{"formula": "La2Mn2O3Se2", "sg": "I4/mmm", "case": "spins ferromagnetic", "xc": "DFT (PBE)", "mean atomic volume [Å3/atom]": 18.2}